Simulation summary

At the r2SCAN+U and HSE06 level, Mn2Zn4K2Si4O15 (Imm2, no. 44) shows a maximum longitudinal piezoelectric stress coefficient of 0.08 C/m2, a longitudinal d_max of 0.8 pC/N, a maximum shear piezoelectric response d_shear of 1.7 pC/N, an absolute hydrostatic piezoelectric constant d_h of 0.9 pC/N, a maximum longitudinal piezoelectric voltage coefficient of 13.5 mV m/N and a highest electromechanical coupling constant K² (thickness mode) of 0.1 %. At the r2SCAN meta-GGA level, CuGa2AsS2 (I-4m2) shows a maximum longitudinal piezoelectric stress coefficient of 0.03 C/m2, a longitudinal d_max of 0.2 pC/N, a maximum shear piezoelectric response d_shear of 1.4 pC/N, an absolute hydrostatic piezoelectric constant d_h of 0.0 pC/N, a maximum longitudinal piezoelectric voltage coefficient of 2.2 mV m/N and a highest electromechanical coupling constant K² (thickness mode) of 0.0 %. According to r2SCAN meta-GGA, Hg3AsS4Br (P63mc) has a maximum longitudinal piezoelectric stress coefficient of 0.24 C/m2, a longitudinal d_max of 12.8 pC/N, a maximum shear piezoelectric response d_shear of 11.4 pC/N, an absolute hydrostatic piezoelectric constant d_h of 9.9 pC/N, a maximum longitudinal piezoelectric voltage coefficient of 150 mV m/N and a highest electromechanical coupling constant K² (thickness mode) of 3.0 %. At the r2SCAN meta-GGA level, rhombohedral potassium iodate shows a maximum longitudinal piezoelectric stress coefficient of 1.51 C/m2, a longitudinal d_max of 63.3 pC/N, a maximum shear piezoelectric response d_shear of 59.5 pC/N, an absolute hydrostatic piezoelectric constant d_h of 47.8 pC/N, a maximum longitudinal piezoelectric voltage coefficient of 419 mV m/N and a highest electromechanical coupling constant K² (thickness mode) of 52.8 %. At the r2SCAN and HSE06 level, RuY3O7 (Amm2, no. 38) shows a maximum longitudinal piezoelectric stress coefficient of 3.28 C/m2, a longitudinal d_max of 31.9 pC/N, a maximum shear piezoelectric response d_shear of 32.5 pC/N, an absolute hydrostatic piezoelectric constant d_h of 19.0 pC/N, a maximum longitudinal piezoelectric voltage coefficient of 79.1 mV m/N and a highest electromechanical coupling constant K² (thickness mode) of 21.3 %. At the r2SCAN meta-GGA level, Ag2SrF8 (I422, no. 97) shows a maximum longitudinal piezoelectric stress coefficient of 0.00 C/m2, a longitudinal d_max of 0.0 pC/N, an absolute hydrostatic piezoelectric constant d_h of 0.0 pC/N, a maximum longitudinal piezoelectric voltage coefficient of 0.0 mV m/N, a highest electromechanical coupling constant K² (thickness mode) of 0.0 % and a maximum TSM electromechanical coupling k² of 0.1 %. According to r2SCAN+rVV10 and r2SCAN, InCuGeSe4 (I-4, no. 82) has a maximum longitudinal piezoelectric stress coefficient of 0.21 C/m2, a longitudinal d_max of 4.3 pC/N, a maximum shear piezoelectric response d_shear of 13.5 pC/N, an absolute hydrostatic piezoelectric constant d_h of 0.0 pC/N, a maximum longitudinal piezoelectric voltage coefficient of 43.4 mV m/N and a highest electromechanical coupling constant K² (thickness mode) of 0.6 %. According to r2SCAN+rVV10 and r2SCAN, half-Heusler RhThSb has a maximum longitudinal piezoelectric stress coefficient of 0.30 C/m2, a longitudinal d_max of 4.0 pC/N, a maximum shear piezoelectric response d_shear of 6.9 pC/N, an absolute hydrostatic piezoelectric constant d_h of 0.0 pC/N, a maximum longitudinal piezoelectric voltage coefficient of 17.6 mV m/N and a highest electromechanical coupling constant K² (thickness mode) of 0.2 %. At the r2SCAN meta-GGA level, strontium orthogermanate (Sr2GeO4) (Pna21, no. 33) shows a maximum longitudinal piezoelectric stress coefficient of 0.18 C/m2, a longitudinal d_max of 2.3 pC/N, a maximum shear piezoelectric response d_shear of 5.6 pC/N, an absolute hydrostatic piezoelectric constant d_h of 0.4 pC/N, a maximum longitudinal piezoelectric voltage coefficient of 21.1 mV m/N and a highest electromechanical coupling constant K² (thickness mode) of 0.2 %. According to r2SCAN meta-GGA, MgCu2SiSe4 (I-42m, no. 121) has a maximum longitudinal piezoelectric stress coefficient of 0.14 C/m2, a longitudinal d_max of 1.9 pC/N, a maximum shear piezoelectric response d_shear of 4.5 pC/N, an absolute hydrostatic piezoelectric constant d_h of 0.0 pC/N, a maximum longitudinal piezoelectric voltage coefficient of 23.0 mV m/N and a highest electromechanical coupling constant K² (thickness mode) of 0.2 %. At the r2SCAN+rVV10 and r2SCAN level, HgZn2Te3 (Cc) shows a maximum longitudinal piezoelectric stress coefficient of 0.05 C/m2, a longitudinal d_max of 0.8 pC/N, a maximum shear piezoelectric response d_shear of 2.0 pC/N, an absolute hydrostatic piezoelectric constant d_h of 0.3 pC/N, a maximum longitudinal piezoelectric voltage coefficient of 6.8 mV m/N and a highest electromechanical coupling constant K² (thickness mode) of 0.0 %. At the r2SCAN+rVV10 and r2SCAN level, minyulite (KAl2(PO4)2F·4H2O) shows a maximum longitudinal piezoelectric stress coefficient of 0.80 C/m2, a longitudinal d_max of 9.3 pC/N, a maximum shear piezoelectric response d_shear of 20.8 pC/N, an absolute hydrostatic piezoelectric constant d_h of 7.2 pC/N, a maximum longitudinal piezoelectric voltage coefficient of 167 mV m/N and a highest electromechanical coupling constant K² (thickness mode) of 11.5 %. According to r2SCAN+U and HSE06, Ti2ScO5 (Cc, no. 9) has a maximum longitudinal piezoelectric stress coefficient of 0.50 C/m2, a longitudinal d_max of 2.3 pC/N, a maximum shear piezoelectric response d_shear of 4.8 pC/N, an absolute hydrostatic piezoelectric constant d_h of 0.8 pC/N, a maximum longitudinal piezoelectric voltage coefficient of 11.7 mV m/N and a highest electromechanical coupling constant K² (thickness mode) of 0.4 %. At the r2SCAN meta-GGA level, disodium hexafluorotitanate (Na2TiF6) (P321, no. 150) shows a maximum longitudinal piezoelectric stress coefficient of 0.06 C/m2, a longitudinal d_max of 1.8 pC/N, a maximum shear piezoelectric response d_shear of 5.5 pC/N, an absolute hydrostatic piezoelectric constant d_h of 0.0 pC/N, a maximum longitudinal piezoelectric voltage coefficient of 36.0 mV m/N and a highest electromechanical coupling constant K² (thickness mode) of 0.1 %. According to r2SCAN and PBEsol+U, VTiMnSe2S2 (Cm, no. 8) has a maximum longitudinal piezoelectric stress coefficient of 0.55 C/m2, a longitudinal d_max of 7.2 pC/N, a maximum shear piezoelectric response d_shear of 12.7 pC/N, an absolute hydrostatic piezoelectric constant d_h of 3.2 pC/N, a maximum longitudinal piezoelectric voltage coefficient of 40.4 mV m/N and a highest electromechanical coupling constant K² (thickness mode) of 1.9 %. At the r2SCAN meta-GGA level, ordered ZnSe0.75S0.25 (R3m, no. 160) shows a maximum longitudinal piezoelectric stress coefficient of 0.05 C/m2, a longitudinal d_max of 0.5 pC/N, a maximum shear piezoelectric response d_shear of 0.7 pC/N, an absolute hydrostatic piezoelectric constant d_h of 0.2 pC/N, a maximum longitudinal piezoelectric voltage coefficient of 6.2 mV m/N and a highest electromechanical coupling constant K² (thickness mode) of 0.0 %. At the r2SCAN+rVV10 and r2SCAN level, TiGeSe4 (Cmc21, no. 36) shows a maximum longitudinal piezoelectric stress coefficient of 0.16 C/m2, a longitudinal d_max of 4.2 pC/N, a maximum shear piezoelectric response d_shear of 7.9 pC/N, an absolute hydrostatic piezoelectric constant d_h of 2.8 pC/N, a maximum longitudinal piezoelectric voltage coefficient of 45.8 mV m/N and a highest electromechanical coupling constant K² (thickness mode) of 0.7 %. According to r2SCAN meta-GGA, Li4ZnN6H12 (C2221, no. 20) has a maximum longitudinal piezoelectric stress coefficient of 0.00 C/m2, a longitudinal d_max of 0.2 pC/N, a maximum shear piezoelectric response d_shear of 2.1 pC/N, an absolute hydrostatic piezoelectric constant d_h of 0.0 pC/N, a maximum longitudinal piezoelectric voltage coefficient of 3.5 mV m/N and a highest electromechanical coupling constant K² (thickness mode) of 0.0 %. At the r2SCAN meta-GGA level, Ca2Rb2Si3O9 (Pc, no. 7) shows a maximum longitudinal piezoelectric stress coefficient of 0.30 C/m2, a longitudinal d_max of 5.0 pC/N, a maximum shear piezoelectric response d_shear of 10.9 pC/N, an absolute hydrostatic piezoelectric constant d_h of 2.0 pC/N, a maximum longitudinal piezoelectric voltage coefficient of 82.2 mV m/N and a highest electromechanical coupling constant K² (thickness mode) of 1.5 %. According to r2SCAN and HSE06, GaFeDy3S7 (P63, no. 173) has a maximum longitudinal piezoelectric stress coefficient of 1.00 C/m2, a longitudinal d_max of 12.1 pC/N, a maximum shear piezoelectric response d_shear of 12.8 pC/N, an absolute hydrostatic piezoelectric constant d_h of 4.8 pC/N, a maximum longitudinal piezoelectric voltage coefficient of 78.5 mV m/N and a highest electromechanical coupling constant K² (thickness mode) of 6.0 %. At the r2SCAN+U and HSE06 level, V3NbO8 (Cm, no. 8) shows a maximum longitudinal piezoelectric stress coefficient of 0.88 C/m2, a longitudinal d_max of 5.0 pC/N, a maximum shear piezoelectric response d_shear of 7.8 pC/N, an absolute hydrostatic piezoelectric constant d_h of 1.9 pC/N, a maximum longitudinal piezoelectric voltage coefficient of 38.5 mV m/N and a highest electromechanical coupling constant K² (thickness mode) of 2.4 %. At the r2SCAN+rVV10 and r2SCAN level, CuYTe2 (P3m1, no. 156) shows a maximum longitudinal piezoelectric stress coefficient of 0.30 C/m2, a longitudinal d_max of 3.9 pC/N, a maximum shear piezoelectric response d_shear of 8.0 pC/N, an absolute hydrostatic piezoelectric constant d_h of 2.8 pC/N, a maximum longitudinal piezoelectric voltage coefficient of 28.0 mV m/N and a highest electromechanical coupling constant K² (thickness mode) of 0.7 %. According to r2SCAN+U and HSE06, C-type ferric metaphosphate has a maximum longitudinal piezoelectric stress coefficient of 0.05 C/m2, a longitudinal d_max of 0.5 pC/N, a maximum shear piezoelectric response d_shear of 0.7 pC/N, an absolute hydrostatic piezoelectric constant d_h of 0.4 pC/N, a maximum longitudinal piezoelectric voltage coefficient of 8.0 mV m/N and a highest electromechanical coupling constant K² (thickness mode) of 0.0 %. At the r2SCAN meta-GGA level, LaYO3 (C2) shows a maximum longitudinal piezoelectric stress coefficient of 0.20 C/m2, a longitudinal d_max of 1.2 pC/N, a maximum shear piezoelectric response d_shear of 2.2 pC/N, an absolute hydrostatic piezoelectric constant d_h of 1.0 pC/N, a maximum longitudinal piezoelectric voltage coefficient of 8.7 mV m/N and a highest electromechanical coupling constant K² (thickness mode) of 0.1 %. According to r2SCAN+U and HSE06, Bi2FeCrO6 (R3) has a maximum longitudinal piezoelectric stress coefficient of 4.59 C/m2, a longitudinal d_max of 41.9 pC/N, a maximum shear piezoelectric response d_shear of 78.0 pC/N, an absolute hydrostatic piezoelectric constant d_h of 24.2 pC/N, a maximum longitudinal piezoelectric voltage coefficient of 73.3 mV m/N and a highest electromechanical coupling constant K² (thickness mode) of 25.8 %. According to r2SCAN meta-GGA, Ta2BaF12 (P1, no. 1) has a maximum longitudinal piezoelectric stress coefficient of 0.47 C/m2, a maximum longitudinal piezoelectric voltage coefficient of 400 mV m/N, a highest electromechanical coupling constant K² (thickness mode) of 5.6 %, a maximum TSM electromechanical coupling k² of 10.1 %, a maximum e_31,f of 0.40 C/m2 and a (e_31,f²/ε)_max of 3.0 GPa. At the r2SCAN+rVV10 and r2SCAN level, Ga2ZnTe3Se (P1, no. 1) shows a maximum longitudinal piezoelectric stress coefficient of 0.09 C/m2, a longitudinal d_max of 1.7 pC/N, a maximum shear piezoelectric response d_shear of 3.4 pC/N, an absolute hydrostatic piezoelectric constant d_h of 0.3 pC/N, a maximum longitudinal piezoelectric voltage coefficient of 17.1 mV m/N and a highest electromechanical coupling constant K² (thickness mode) of 0.1 %. At the r2SCAN meta-GGA level, KBPO4F (Cc, no. 9) shows a maximum longitudinal piezoelectric stress coefficient of 0.16 C/m2, a longitudinal d_max of 3.0 pC/N, a maximum shear piezoelectric response d_shear of 3.9 pC/N, an absolute hydrostatic piezoelectric constant d_h of 3.3 pC/N, a maximum longitudinal piezoelectric voltage coefficient of 74.5 mV m/N and a highest electromechanical coupling constant K² (thickness mode) of 1.3 %. At the r2SCAN meta-GGA level, Hf3SiO8 (P-43m, no. 215) shows a maximum longitudinal piezoelectric stress coefficient of 1.82 C/m2, a longitudinal d_max of 10.3 pC/N, a maximum shear piezoelectric response d_shear of 17.9 pC/N, an absolute hydrostatic piezoelectric constant d_h of 0.0 pC/N, a maximum longitudinal piezoelectric voltage coefficient of 54.3 mV m/N and a highest electromechanical coupling constant K² (thickness mode) of 5.2 %. According to r2SCAN+rVV10 and r2SCAN, Ag2BaGeSe2S2 (C2, no. 5) has a maximum longitudinal piezoelectric stress coefficient of 0.28 C/m2, a longitudinal d_max of 7.7 pC/N, a maximum shear piezoelectric response d_shear of 16.3 pC/N, an absolute hydrostatic piezoelectric constant d_h of 4.1 pC/N, a maximum longitudinal piezoelectric voltage coefficient of 67.7 mV m/N and a highest electromechanical coupling constant K² (thickness mode) of 1.3 %. According to r2SCAN meta-GGA, MoNa3O3N (Pmn21, no. 31) has a maximum longitudinal piezoelectric stress coefficient of 0.71 C/m2, a longitudinal d_max of 32.2 pC/N, a maximum shear piezoelectric response d_shear of 36.8 pC/N, an absolute hydrostatic piezoelectric constant d_h of 9.0 pC/N, a maximum longitudinal piezoelectric voltage coefficient of 408 mV m/N and a highest electromechanical coupling constant K² (thickness mode) of 17.6 %. At the r2SCAN meta-GGA level, ordered Mg0.5Cd0.5O (Cm, no. 8) shows a maximum longitudinal piezoelectric stress coefficient of 1.01 C/m2, a longitudinal d_max of 9.8 pC/N, a maximum shear piezoelectric response d_shear of 17.8 pC/N, an absolute hydrostatic piezoelectric constant d_h of 0.9 pC/N, a maximum longitudinal piezoelectric voltage coefficient of 118 mV m/N and a highest electromechanical coupling constant K² (thickness mode) of 7.4 %.